Relaxed structures from a DFT study of interstitial O near the interface of orthorhombic Hf0.5Zr0.5O2(100) on amorphous SiO2

They can include metastable forms and reference structures, such as a clean host or a free molecule. Learned potentials proposed many of the starting structures, and made any amorphous part.

A periodic cell (Hf25O175Si37Zr25, charge -2), relaxed in r2SCAN:
262
Lattice="11.3069 0 0 0.0483 11.343 0 0 0 25.8547" pbc="T T T"
O 9.693 7.966 0.015
O 11.19 10.236 0.036
O 6.732 1.047 0.147
O 2.886 5.987 0.133
O 4.951 7.627 0.217
O 7.271 8.824 0.246
O 9.312 1.862 0.279
O 0.367 6.773 0.302
O 4.888 4.108 0.376
O 2.446 10.901 0.372
Zr 2.403 1.822 0.979
Zr 9.117 4.109 0.962
Hf 1.115 4.978 1.003
Hf 3.562 9.292 1.085
Zr 11.294 8.581 1.215
Zr 4.641 5.821 1.303
Zr 6.837 10.679 1.286
Hf 5.902 2.767 1.353
Hf 8.226 7.379 1.409
Hf 10.459 0.59 1.453
O 8.799 10.726 1.727
O 4.247 1.582 1.763
O 10.917 3.671 1.831
O 6.597 6.177 1.844
O 1.872 8.418 1.859
O 7.678 3.299 2.42
O 2.009 3.383 2.443
O 5.305 10.059 2.391
O 0.933 1.067 2.467
O 3.143 5.553 2.608
O 8.889 5.591 2.584
O 4.165 7.872 2.644
O 9.903 7.905 2.57
O 6.476 1.002 2.724
O 11.031 10.217 2.687
O 0.67 6.11 2.92
O 7.477 8.669 2.947
O 5.269 4.04 2.973
O 3.005 10.694 3.014
O 9.781 1.603 3.104
Zr 4.595 0.496 3.634
Zr 0.242 2.844 3.649
Zr 2.423 7.314 3.636
Zr 7.06 5.1 3.665
Zr 9.276 9.668 3.75
Hf 7.941 1.798 4.028
Hf 3.413 4.066 4.016
Hf 5.652 8.571 3.967
Hf 1.254 10.869 4
Hf 10.293 6.279 4.051
O 3.468 1.976 4.414
O 5.828 6.512 4.449
O 10.311 4.221 4.518
O 1.224 8.775 4.471
O 8.08 11.075 4.501
O 0.494 1.276 5.048
O 7.28 3.538 5.05
O 5.062 10.318 5.017
O 2.744 5.791 5.08
O 9.546 8.071 5.069
O 1.668 3.549 5.233
O 8.457 5.805 5.237
O 3.923 8.06 5.221
O 6.179 1.273 5.284
O 10.717 10.368 5.272
O 4.662 4.228 5.7
O 0.181 6.508 5.713
O 6.936 8.767 5.671
O 2.452 11.068 5.707
O 9.148 1.992 5.754
Zr 2.303 1.816 6.317
Zr 4.557 6.342 6.296
Zr 0.061 8.612 6.299
Zr 6.864 10.881 6.294
Zr 9.075 4.071 6.367
Hf 10.372 0.63 6.637
Hf 5.841 2.846 6.647
Hf 3.629 9.65 6.598
Hf 1.377 5.13 6.698
Hf 8.081 7.377 6.653
O 4.155 1.622 7.056
O 1.919 8.481 7.082
O 8.705 10.811 7.137
O 10.939 3.969 7.172
O 6.382 6.154 7.154
O 0.846 1.136 7.635
O 3.118 5.753 7.633
O 9.877 7.935 7.643
O 5.395 10.244 7.639
O 7.57 3.429 7.721
O 4.293 7.993 7.838
O 11.059 10.222 7.843
O 6.542 1.13 7.909
O 8.741 5.672 7.878
O 2.023 3.451 7.958
O 7.505 8.61 8.295
O 3.049 10.63 8.345
O 9.759 1.759 8.388
O 5.132 3.771 8.425
O 0.728 6.254 8.363
Zr 4.709 0.596 8.909
Zr 2.511 7.419 8.878
Zr 9.222 9.727 8.896
Zr 0.202 2.89 8.984
Zr 6.729 5.156 9.083
Hf 10.172 6.383 9.198
Hf 1.246 10.866 9.191
Hf 7.931 1.903 9.321
Hf 5.695 8.784 9.279
O 3.092 1.62 9.558
Hf 3.452 3.826 9.631
O 1.194 8.761 9.627
O 5.755 6.8 9.669
O 10.29 4.352 9.836
O 8.226 11.256 9.893
O 0.494 1.207 10.192
O 9.595 8.128 10.231
O 2.766 5.769 10.297
O 5.112 10.495 10.29
O 7.371 3.622 10.393
O 10.693 10.355 10.382
O 6.13 1.461 10.546
O 8.368 5.953 10.456
O 3.859 8.263 10.52
O 1.495 3.539 10.627
O 5.139 4.69 10.767
O 7.041 9.003 10.937
O 0.035 6.557 11.032
O 9.197 2.182 11.147
O 2.199 10.8 11.132
O 3.837 2.832 11.413
Zr 4.468 6.542 11.443
Zr 0.181 8.666 11.442
Zr 2.244 1.546 11.528
Zr 9.021 4.257 11.532
Hf 10.115 0.454 11.681
Zr 6.777 11.003 11.659
Hf 8.24 7.589 11.843
Hf 1.252 5.276 11.865
Hf 5.751 3.065 12.039
O 6.401 6.522 12.176
O 1.868 8.278 12.335
Hf 3.353 9.63 12.413
O 10.88 4.001 12.547
O 8.514 11.154 12.54
O 0.349 1.488 12.684
O 3.053 5.823 12.86
O 9.917 8.212 12.884
O 3.408 0.708 13.046
O 8.788 5.845 13.028
O 11.029 10.355 12.989
O 6.043 1.294 13.09
O 7.395 3.871 13.205
O 4.614 7.829 13.232
O 5.273 10.354 13.155
O 1.93 3.312 13.324
Si 0.326 2.899 13.439
Si 6.122 7.349 13.597
O 7.334 8.368 13.569
O 4.621 3.487 13.739
Si 4.832 0.47 13.802
O 0.822 5.887 13.784
Si 10.356 9.298 14.022
Si 7.768 5.189 14.13
Si 2.3 6.138 14.34
O 2.707 9.855 14.294
Si 3.199 3.544 14.432
O 6.48 6.107 14.629
O 11.061 2.711 14.896
O 0.289 8.717 14.879
O 9.216 9.628 15.135
O 2.873 4.907 15.233
O 2.526 7.431 15.267
Si 1.857 8.908 15.253
O 4.818 0.679 15.435
O 2.884 2.354 15.509
O 8.633 4.982 15.5
O 0.367 0.283 15.99
Si 11.093 1.771 16.198
Si 4.129 1.824 16.38
O 9.494 7.353 16.458
O 9.537 1.586 16.609
O 5.074 3.145 16.593
Si 9.198 8.947 16.613
Si 9.381 5.758 16.71
O 1.746 9.523 16.781
O 10.784 5 17.033
Si 0.513 10.493 17.171
O 0.573 2.633 17.323
O 7.519 3.056 17.379
O 7.765 9.145 17.414
O 10.409 9.693 17.423
Si 6.056 3.559 17.797
O 3.697 1.38 17.896
Si 8.738 2.155 17.881
Si 11.101 3.816 18.107
O 8.641 5.561 18.127
O 6.099 5.136 18.192
O 0.733 0.028 18.516
O 8.152 0.899 18.696
O 9.771 3.085 18.729
Si 7.078 8.903 18.886
Si 7.348 5.798 19.024
O 5.589 2.715 19.098
O 5.467 9.056 19.192
O 0.688 4.354 19.314
O 7.314 7.372 19.299
Si 4.265 1.827 19.365
O 1.328 6.907 19.697
O 7.803 9.927 19.907
Si 8.457 0.028 20.013
O 0.607 9.38 20.045
Si 0.316 10.951 20.004
O 4.703 0.506 20.163
O 10.068 11.193 20.231
O 3.31 2.645 20.412
O 7.489 5.059 20.448
Si 1.183 5.439 20.37
O 3.114 8.73 20.467
Si 1.575 8.24 20.587
Si 4.723 8.789 20.632
O 2.639 5.079 20.936
O 1.022 0.443 21.142
O 5.089 4.362 21.223
O 7.922 0.858 21.265
O 5.238 7.432 21.352
Si 3.579 3.893 21.453
O 0.185 5.534 21.646
Si 4.694 0.147 21.748
Si 6.594 4.607 21.713
O 5.117 9.928 21.722
O 1.044 7.957 22.095
O 7.229 3.243 22.272
O 3.264 0.369 22.399
Si 7.227 1.649 22.453
Si 1.698 0.644 22.584
O 5.725 1.069 22.582
Si 0.454 6.621 22.831
O 6.522 5.756 22.853
Si 5.486 7.007 22.905
O 3.387 3.658 23.047
O 1.408 2.131 23.153
O 4.099 6.661 23.631
O 10.405 6.754 23.687
O 1.208 10.914 23.679
O 8.1 1.378 23.787
O 1.636 6.205 23.826
O 6.187 8.208 23.752
Si 2.513 2.842 24.16
Si 2.84 6.937 24.657
O 3.305 1.708 24.969
O 2.682 8.468 25.136
Si 7.933 1.887 25.294
Si 10.206 6.425 25.287
Si 5.885 8.663 25.261
Si 1.133 11.077 25.275
O 1.875 3.573 25.507
O 10.7 4.788 25.541
O 7.444 3.391 25.63
O 5.211 10.089 25.627
O 0.585 1.204 25.787
O 8.648 5.881 25.814

A periodic cell (Hf25O175Si37Zr25, charge -2), relaxed in r2SCAN:
262
Lattice="11.3069 0 0 0.0483 11.343 0 0 0 25.8547" pbc="T T T"
O 9.692 7.986 0.011
O 11.196 10.261 0.04
O 6.735 1.058 0.142
O 9.314 1.86 0.246
O 2.875 6.008 0.165
O 4.945 7.645 0.231
O 7.269 8.836 0.248
O 0.352 6.78 0.308
O 4.889 4.123 0.386
O 2.454 10.928 0.373
Zr 9.116 4.115 0.949
Zr 2.424 1.848 0.958
Hf 1.098 4.974 0.968
Hf 3.566 9.324 1.107
Zr 11.308 8.6 1.206
Zr 4.652 5.838 1.309
Zr 6.851 10.694 1.281
Hf 10.469 0.612 1.445
Hf 5.914 2.779 1.352
Hf 8.238 7.397 1.41
O 8.813 10.739 1.724
O 4.261 1.589 1.753
O 10.921 3.669 1.813
O 6.606 6.194 1.848
O 1.874 8.435 1.879
O 7.697 3.314 2.413
O 2.032 3.418 2.417
O 5.33 10.077 2.396
O 0.955 1.087 2.458
O 8.906 5.606 2.576
O 9.925 7.921 2.565
O 6.491 1.022 2.723
O 3.21 5.584 2.669
O 4.171 7.91 2.661
O 11.046 10.237 2.686
O 0.705 6.11 2.919
O 7.498 8.68 2.949
O 5.297 4.032 2.983
O 3.023 10.705 2.999
O 9.794 1.62 3.096
Zr 4.613 0.511 3.628
Zr 0.275 2.855 3.63
Zr 2.442 7.329 3.649
Zr 7.076 5.116 3.663
Zr 9.292 9.691 3.747
Hf 7.957 1.814 4.025
Hf 3.44 4.083 4.035
Hf 10.321 6.295 4.033
Hf 5.67 8.587 3.971
Hf 1.272 10.884 3.993
O 3.49 1.991 4.411
O 10.338 4.231 4.5
O 5.839 6.526 4.454
O 1.254 8.794 4.488
O 8.101 11.101 4.496
O 0.515 1.288 5.031
O 5.08 10.336 5.008
O 7.306 3.558 5.052
O 2.765 5.818 5.136
O 9.584 8.091 5.06
O 1.688 3.564 5.216
O 8.491 5.823 5.221
O 3.955 8.079 5.248
O 6.189 1.3 5.293
O 10.74 10.384 5.275
O 9.174 2.005 5.75
O 4.695 4.251 5.703
O 0.204 6.519 5.708
O 6.982 8.802 5.652
O 2.498 11.086 5.689
Zr 2.319 1.814 6.301
Zr 9.125 4.079 6.331
Zr 4.583 6.354 6.312
Zr 0.091 8.633 6.303
Zr 6.869 10.902 6.295
Hf 10.382 0.637 6.646
Hf 8.131 7.423 6.615
Hf 3.666 9.684 6.619
Hf 5.877 2.88 6.666
Hf 1.382 5.139 6.696
O 4.168 1.716 7.107
O 6.442 6.213 7.1
O 1.947 8.542 7.121
O 8.708 10.807 7.141
O 10.962 3.98 7.161
O 0.863 1.126 7.61
O 9.915 7.941 7.642
O 5.423 10.232 7.611
O 7.644 3.436 7.721
O 3.17 5.665 7.721
O 4.312 7.977 7.84
O 11.057 10.219 7.844
O 6.569 1.163 7.918
O 2.005 3.409 7.908
O 8.784 5.693 7.86
O 7.526 8.553 8.309
O 9.795 1.753 8.408
O 5.245 3.916 8.424
O 0.763 6.255 8.354
O 3.082 10.781 8.35
Zr 2.553 7.447 8.92
Zr 9.224 9.736 8.909
Zr 4.776 0.666 8.954
Zr 0.226 2.876 9.001
Zr 6.938 5.218 8.958
Hf 10.223 6.41 9.207
Hf 1.258 10.825 9.185
Hf 5.711 8.709 9.313
Hf 7.948 1.942 9.357
Hf 3.426 4.016 9.408
O 5.708 6.596 9.704
O 1.205 8.743 9.654
O 3.438 1.942 9.816
O 10.299 4.347 9.824
O 8.3 11.287 9.904
O 0.63 1.205 10.144
O 9.613 8.15 10.238
O 5.262 10.495 10.165
O 2.711 5.854 10.307
O 7.312 3.715 10.433
O 8.416 5.984 10.437
O 10.727 10.371 10.381
O 6.222 1.476 10.548
O 3.91 8.193 10.507
O 1.603 3.576 10.611
O 7.05 8.949 10.923
O 11.32 6.548 11.041
O 9.176 2.197 11.148
O 4.637 4.349 11.07
O 2.269 10.767 11.091
Zr 9.033 4.281 11.539
Zr 4.411 6.469 11.509
Zr 0.157 8.67 11.467
Zr 2.303 1.393 11.621
Hf 10.083 0.437 11.674
Zr 6.778 11.03 11.667
Hf 1.246 5.262 11.865
Hf 8.238 7.593 11.854
Hf 5.848 3.036 12.168
O 6.358 6.45 12.192
O 4.201 1.807 12.268
O 1.786 8.281 12.422
O 10.893 3.959 12.501
O 8.563 11.03 12.519
O 0.346 1.473 12.642
Hf 3.237 9.629 12.764
O 2.944 5.901 12.94
O 9.9 8.229 12.904
O 5.138 10.504 12.909
O 8.793 5.85 13.024
O 11.05 10.355 12.999
O 6.272 1.239 13.157
O 2.955 0.286 13.343
O 1.98 3.305 13.259
O 7.485 3.842 13.268
O 4.604 7.817 13.297
Si 0.372 2.881 13.399
Si 4.665 0.681 13.524
O 7.296 8.355 13.544
Si 6.11 7.307 13.613
O 4.672 3.697 13.777
O 0.696 5.814 13.794
Si 10.317 9.334 14.037
Si 7.818 5.186 14.166
Si 3.22 3.596 14.414
Si 2.132 6.099 14.426
O 6.529 6.098 14.659
O 2.795 9.573 14.678
O 11.149 2.705 14.87
O 0.201 8.77 14.966
O 9.135 9.657 15.111
O 4.794 0.79 15.214
O 2.778 4.881 15.264
O 2.887 2.391 15.46
O 8.697 4.998 15.52
O 2.224 7.256 15.534
Si 1.722 8.787 15.524
O 0.377 0.277 16.041
Si 11.146 1.794 16.189
Si 4.156 1.825 16.279
O 9.444 7.398 16.474
O 9.577 1.649 16.564
O 5.099 3.147 16.555
Si 9.081 8.984 16.592
Si 9.402 5.801 16.738
O 1.536 9.44 17.022
O 10.819 5.069 17.062
O 0.612 2.68 17.305
Si 0.358 10.522 17.257
O 7.542 3.05 17.375
O 7.625 9.144 17.354
O 10.218 9.782 17.452
O 3.737 1.357 17.807
Si 6.07 3.545 17.766
Si 8.784 2.172 17.857
Si 11.131 3.85 18.098
O 8.652 5.582 18.145
O 6.109 5.121 18.176
O 0.505 0.11 18.579
O 8.262 0.885 18.666
O 9.801 3.113 18.708
Si 6.983 8.909 18.844
Si 7.337 5.808 19.013
O 5.601 2.693 19.062
O 5.38 9.045 19.178
Si 4.259 1.821 19.29
O 0.705 4.364 19.325
O 7.257 7.385 19.265
O 1.3 6.929 19.706
O 7.7 9.952 19.848
Si 8.4 0.022 20.012
O 0.587 9.411 20.041
O 4.664 0.508 20.124
Si 0.204 10.961 20.074
O 3.305 2.667 20.328
Si 1.187 5.456 20.374
O 9.963 11.09 20.418
O 7.487 5.095 20.452
O 3.073 8.755 20.5
Si 1.537 8.264 20.593
Si 4.68 8.807 20.641
O 2.652 5.106 20.92
O 0.935 0.479 21.17
O 7.8 0.902 21.199
O 5.091 4.364 21.18
Si 3.581 3.892 21.395
O 5.2 7.454 21.367
Si 4.656 0.175 21.713
Si 6.58 4.631 21.702
O 0.201 5.534 21.662
O 5.095 9.958 21.712
O 1.004 7.979 22.101
O 3.219 0.392 22.35
O 7.211 3.274 22.282
Si 7.169 1.677 22.43
Si 1.662 0.666 22.584
O 5.659 1.117 22.564
Si 0.445 6.635 22.837
O 6.488 5.77 22.851
Si 5.461 7.026 22.913
O 3.387 3.643 22.992
O 1.385 2.15 23.162
O 4.085 6.679 23.662
O 10.39 6.761 23.685
O 1.208 10.926 23.684
O 8.056 1.378 23.756
O 1.623 6.237 23.847
O 6.171 8.224 23.757
Si 2.52 2.857 24.13
Si 2.826 6.961 24.685
O 3.314 1.73 24.948
O 2.664 8.49 25.166
Si 7.929 1.891 25.267
Si 10.196 6.441 25.282
Si 5.878 8.678 25.268
Si 1.141 11.099 25.277
O 1.888 3.599 25.475
O 10.694 4.796 25.524
O 7.447 3.398 25.619
O 5.208 10.105 25.637
O 0.596 1.228 25.785
O 8.646 5.895 25.814

A periodic cell (Hf25O175Si37Zr25, charge -2), relaxed in r2SCAN:
262
Lattice="11.3069 0 0 0.0483 11.343 0 0 0 25.8547" pbc="T T T"
O 11.191 10.27 0.037
O 6.727 1.073 0.161
O 2.864 6.001 0.169
O 4.932 7.66 0.235
O 7.259 8.843 0.237
O 9.307 1.883 0.266
O 0.341 6.782 0.304
O 4.882 4.13 0.392
O 2.45 10.926 0.372
Zr 9.108 4.131 0.95
Zr 2.422 1.855 0.953
Hf 1.086 4.976 0.951
Hf 3.558 9.316 1.084
Zr 11.305 8.607 1.192
Zr 4.648 5.845 1.305
Zr 6.844 10.699 1.278
Hf 10.47 0.625 1.439
Hf 5.915 2.794 1.362
Hf 8.236 7.413 1.399
O 8.808 10.752 1.726
O 4.26 1.608 1.756
O 10.913 3.69 1.817
O 6.603 6.213 1.846
O 1.868 8.45 1.88
O 0.952 1.108 2.446
O 7.698 3.337 2.424
O 2.033 3.44 2.417
O 5.329 10.099 2.402
O 8.905 5.632 2.578
O 9.919 7.944 2.559
O 6.491 1.041 2.739
O 3.223 5.611 2.68
O 4.165 7.945 2.675
O 11.048 10.253 2.685
O 0.708 6.139 2.926
O 5.301 4.056 2.988
O 7.495 8.702 2.95
O 3.025 10.736 3.005
O 9.796 1.634 3.1
Zr 4.612 0.529 3.629
Zr 0.277 2.88 3.624
Zr 2.436 7.353 3.649
Zr 7.078 5.149 3.665
Zr 9.289 9.717 3.739
Hf 7.96 1.841 4.028
Hf 3.448 4.111 4.039
Hf 10.322 6.327 4.031
Hf 5.668 8.619 3.981
Hf 1.274 10.907 3.986
O 3.509 2.021 4.424
O 10.344 4.267 4.499
O 5.839 6.559 4.458
O 1.26 8.822 4.496
O 8.114 11.129 4.51
O 0.527 1.312 5.009
O 5.085 10.369 5.028
O 7.314 3.594 5.06
O 2.771 5.849 5.139
O 9.595 8.13 5.071
O 1.694 3.592 5.218
O 8.494 5.869 5.226
O 6.213 1.327 5.321
O 3.97 8.111 5.278
O 10.745 10.417 5.276
O 4.707 4.287 5.706
O 0.204 6.554 5.715
O 6.992 8.842 5.667
O 2.504 11.115 5.692
O 9.185 2.052 5.755
Zr 2.331 1.839 6.296
Zr 9.129 4.127 6.322
Zr 4.605 6.38 6.317
Zr 0.089 8.676 6.309
Zr 6.891 10.928 6.312
Hf 10.383 0.671 6.623
Hf 8.158 7.485 6.642
Hf 3.665 9.723 6.638
Hf 5.9 2.913 6.678
Hf 1.388 5.175 6.679
O 4.173 1.767 7.144
O 6.467 6.279 7.109
O 1.946 8.582 7.126
O 10.974 4.006 7.151
O 8.723 10.854 7.153
O 0.841 1.187 7.566
O 5.433 10.27 7.646
O 7.674 3.468 7.73
O 3.171 5.707 7.708
O 9.941 8 7.681
O 2.037 3.44 7.907
O 8.815 5.737 7.859
O 4.292 8.021 7.881
O 11.076 10.282 7.851
O 6.553 1.223 7.953
O 7.552 8.598 8.341
O 5.284 4.016 8.396
O 0.773 6.291 8.358
O 3.068 10.863 8.363
O 9.798 1.746 8.456
Zr 6.997 5.24 8.942
Zr 2.515 7.501 8.923
Zr 4.786 0.683 8.962
Zr 0.23 2.933 8.97
Zr 9.283 9.865 8.987
Hf 10.234 6.482 9.232
Hf 1.219 10.905 9.206
Hf 3.46 4.117 9.344
Hf 5.745 8.731 9.292
Hf 7.985 1.91 9.409
O 5.729 6.627 9.678
O 1.212 8.841 9.667
O 10.308 4.369 9.825
O 8.047 11.228 9.828
O 3.607 2.068 9.9
O 0.837 1.339 10.053
O 5.159 10.485 10.233
O 2.777 5.903 10.269
O 9.614 8.248 10.278
O 7.353 3.727 10.431
O 8.459 6.017 10.446
O 10.722 10.573 10.474
O 6.167 1.505 10.631
O 1.664 3.664 10.581
O 3.914 8.243 10.559
O 0.033 6.62 11.013
O 6.947 8.889 10.984
O 4.692 4.334 11.055
O 9.136 2.144 11.247
O 2.365 10.914 11.152
Zr 2.314 1.657 11.495
Zr 9.101 4.278 11.548
Zr 4.517 6.453 11.46
Zr 0.109 8.82 11.471
Zr 6.741 10.962 11.643
Hf 1.291 5.369 11.865
Hf 8.27 7.605 11.891
Hf 5.958 3.077 12.127
O 6.434 6.376 12.192
O 1.823 8.306 12.285
Hf 3.372 9.538 12.324
Hf 9.962 0.616 12.458
O 10.97 4.027 12.477
O 8.447 10.76 12.5
O 0.584 1.59 12.618
O 3.062 5.93 12.846
O 3.659 1.185 12.932
O 9.957 8.177 12.927
O 8.831 5.826 13.037
O 11.081 10.294 13.102
O 5.177 10.45 13.108
O 6.241 1.289 13.158
O 2.065 3.461 13.185
O 7.517 3.828 13.243
O 4.684 7.796 13.204
Si 0.458 2.983 13.436
O 4.688 3.552 13.636
Si 6.148 7.238 13.61
O 7.345 8.27 13.601
Si 4.905 0.585 13.789
O 0.863 5.935 13.798
Si 10.399 9.209 14.118
O 9.93 1.344 14.211
Si 7.857 5.16 14.182
O 2.701 9.933 14.178
Si 2.341 6.214 14.348
Si 3.268 3.621 14.368
O 6.519 6.017 14.654
O 0.354 8.631 14.92
O 0.152 3.018 14.968
O 2.992 4.986 15.185
O 2.63 7.527 15.227
Si 1.913 8.992 15.217
O 9.234 9.519 15.195
O 4.83 0.757 15.418
O 2.921 2.428 15.414
O 8.712 4.97 15.534
Si 10.746 1.723 15.773
O 0.181 0.244 15.91
Si 4.107 1.899 16.357
O 9.276 1.687 16.505
O 9.574 7.307 16.54
O 5.014 3.242 16.605
Si 9.26 8.894 16.702
O 1.807 9.663 16.705
Si 9.428 5.718 16.797
O 10.79 4.937 17.14
Si 0.517 10.572 17.124
O 0.279 2.395 17.208
O 7.425 3.154 17.448
O 7.824 9.083 17.5
O 10.478 9.663 17.457
Si 5.97 3.649 17.841
O 3.648 1.423 17.851
Si 8.627 2.18 17.865
Si 11.051 3.607 18.073
O 8.588 5.565 18.157
O 6.029 5.221 18.273
O 0.861 11.34 18.515
O 8.027 0.9 18.657
O 9.665 3.044 18.768
Si 7.082 8.879 18.951
O 5.486 2.772 19.111
Si 7.33 5.809 19.091
O 5.448 8.964 19.164
Si 4.194 1.837 19.337
O 0.669 4.136 19.307
O 7.365 7.375 19.445
O 1.127 6.788 19.626
Si 8.419 0.06 19.968
O 0.555 9.325 20.043
O 7.698 9.982 19.963
Si 0.29 10.903 19.95
O 4.656 0.5 20.101
O 10.031 11.156 20.077
Si 1.086 5.308 20.306
O 3.046 8.532 20.306
O 3.243 2.624 20.411
O 7.456 5.018 20.494
Si 1.487 8.118 20.491
Si 4.634 8.689 20.562
O 2.585 5.079 20.86
O 0.935 0.379 21.15
O 8.018 0.934 21.249
O 5.024 4.378 21.225
Si 3.514 3.899 21.411
O 5.179 7.383 21.355
O 4.923 9.861 21.648
Si 4.637 0.103 21.674
Si 6.527 4.587 21.738
O 0.162 5.404 21.654
O 1.043 7.839 22.03
O 7.102 3.208 22.325
O 3.235 0.429 22.351
Si 7.209 1.611 22.431
O 5.754 0.915 22.514
Si 1.658 0.63 22.552
Si 0.441 6.535 22.797
O 6.465 5.738 22.883
Si 5.44 6.998 22.91
O 3.304 3.679 23.01
O 1.351 2.109 23.142
O 4.062 6.67 23.666
O 10.395 6.733 23.66
O 6.145 8.214 23.745
O 1.229 10.9 23.68
O 8.067 1.364 23.789
O 1.6 6.179 23.855
Si 2.463 2.84 24.118
Si 2.795 6.937 24.674
O 3.286 1.734 24.941
O 2.636 8.468 25.165
Si 7.923 1.903 25.282
Si 10.19 6.445 25.261
Si 5.867 8.681 25.254
Si 1.142 11.099 25.266
O 1.847 3.584 25.474
O 10.68 4.798 25.518
O 7.439 3.41 25.631
O 5.201 10.11 25.629
O 0.591 1.227 25.776
O 8.639 5.908 25.81
O 9.69 7.994 25.846
